Calculations on iridium-193 Mössbauer spectra of MnNi$_2$Ir in P4/mmm with r²SCAN yield an Ir Mössbauer isomer shift with respect to iridium metal of 0.85 mm/s.